Calculated properties

Within MACE-MPA-0 (machine-learned potential), the (100) tetragonal ScHf2Si2 surface (P4/mbm, No. 127) (10.5 Å thick film) is found to have a surface energy of 2.1 J/m².
Ag substituting for Hg in monoclinic Cd2HgS3 (Cc, No. 9) (on 1 of 6 sublattice sites) was studied in r2SCAN, where its lattice constant a equals 7.219 Å, its lattice constant b equals 12.44 Å, its lattice constant c equals 7.228 Å, its mean distance from the doped site to its 4 nearest neighbours equals 2.523 Å and its change in volume per atom equals -0.693 %.
A neutral Sb-on-P antisite in In6P2As3Sb (P2/m) (24-atom cell, from the pure elements) was studied in WC (remark: doubtful: it includes the strain energy of another functional's geometry), where its defect formation energy equals 0.0 eV.
the (100) tetragonal SrCaSb surface (I4/mmm, No. 139) (7.2 Å thick film) was studied in r2SCAN+D3(BJ)+SOC, where its work function equals 2.9 eV.